DFT results

At the LDA, static, by perturbation theory level, Sn2KRbF6 (R3) shows a static Kurtz–Perry coefficient dKP of 1.16 pm/V and a maximum co-polarised NLO coefficient d in the static limit of 1.77 pm/V. According to r²SCAN, static, by perturbation theory, RbTiO3H (Ama2) has a static Kurtz–Perry coefficient dKP of 1.51 pm/V and a maximum static nonlinear optical coefficient d over all directions for parallel polarisations of 3.18 pm/V. At the r²SCAN, static, by perturbation theory level, WTeO5 (P21) shows a static Kurtz–Perry coefficient dKP of 10.42 pm/V and a maximum static nonlinear optical coefficient d over all directions for parallel polarisations of 16.75 pm/V. At the r²SCAN, static, by perturbation theory level, BaTeS3 (R3c) shows a static Kurtz–Perry coefficient dKP of 64.79 pm/V and a maximum co-polarised NLO coefficient d in the static limit of 85.17 pm/V. At the r²SCAN, static, by perturbation theory level, Y2TiSiO7 (Cm) shows a static Kurtz–Perry coefficient dKP of 2.54 pm/V and a maximum static nonlinear optical coefficient d over all directions for parallel polarisations of 3.85 pm/V. At the r²SCAN, static, by perturbation theory level, VZnNaO4 (Pc) shows a static Kurtz–Perry coefficient dKP of 3.36 pm/V and a maximum static nonlinear optical coefficient d over all directions for parallel polarisations of 5.14 pm/V. According to r²SCAN, static, by perturbation theory, LiCs2AsO4 (Cmc21) has a static Kurtz–Perry coefficient dKP of 1.07 pm/V and a maximum static nonlinear optical coefficient d over all directions for parallel polarisations of 1.56 pm/V. At the r²SCAN, static, by perturbation theory level, beta-NaFeO2-type MgSiN2 shows a static Kurtz–Perry coefficient dKP of 0.99 pm/V and a maximum static nonlinear optical coefficient d over all directions for parallel polarisations of 1.54 pm/V. According to PBE, static, by perturbation theory, LiBH4 (P3m1) has a static Kurtz–Perry coefficient dKP of 0.28 pm/V and a maximum co-polarised NLO coefficient d in the static limit of 0.41 pm/V. According to r²SCAN, static, by perturbation theory, WTaRbN4 (Pc) has a static Kurtz–Perry coefficient dKP of 7.69 pm/V and a maximum static nonlinear optical coefficient d over all directions for parallel polarisations of 12.41 pm/V. According to r²SCAN, static, by perturbation theory, Si2B3ON5 (Cm) has a static Kurtz–Perry coefficient dKP of 4.15 pm/V and a maximum static nonlinear optical coefficient d over all directions for parallel polarisations of 6.45 pm/V. According to r²SCAN, static, by perturbation theory, TiBa2O4 (Fmm2) has a static Kurtz–Perry coefficient dKP of 3.77 pm/V and a maximum static nonlinear optical coefficient d over all directions for parallel polarisations of 6.37 pm/V.